{"compound": "Ga4 S1 Se3", "space_group": "Cm, #8", "method": "HSE06@PBE", "computed band-gap energy [eV]": 1.89}
{"compound": "Au2 I4 K1 Tl1", "space_group": "I222, #23", "method": "HSE", "computed band-gap energy [eV]": 3.54}
{"compound": "CdGeO3 perovskite", "space_group": "Pnma, #62", "method": "r²SCAN", "computed band-gap energy [eV]": 1.92}
{"compound": "In1 Mg1 Rh2", "space_group": "Cmcm, #63", "method": "r²SCAN", "computed band-gap energy [eV]": 0.00}
{"compound": "(11-20) As1 B4 P2 Sb1 surface", "space_group": "R3m, #160", "system": "8.4 Å film", "method": "GGA-PBEsol", "computed band-gap energy [eV]": 0.19}
{"compound": "MgHfAs2", "space_group": "R-3m", "system": "(10-10) surface, 6.6 Å film", "method": "TM", "computed band-gap energy [eV]": 0.00}
{"compound": "AsP5", "space_group": "Cm", "system": "sheet, 1 layer", "method": "HSE06+D3", "computed band-gap energy [eV]": 1.61}
{"compound": "γ′-TaCo3", "method": "LDA", "computed band-gap energy [eV]": 0.00}
{"compound": "(100) In3 Sc1 Zr2 surface", "space_group": "Cmmm, #65", "system": "13.2 Å film", "method": "r2SCAN-L", "computed band-gap energy [eV]": 0.00}
{"compound": "Pd1 Pt3 V2", "space_group": "Cmmm, #65", "method": "BEEF-vdW", "computed band-gap energy [eV]": 0.00}
{"compound": "TiNbO4", "space_group": "Pmma", "method": "r²SCAN", "computed band-gap energy [eV]": 0.00}
{"compound": "Au1 Ir1 Ti4", "space_group": "P4/mmm, #123", "method": "GGA-PBEsol", "computed band-gap energy [eV]": 0.00}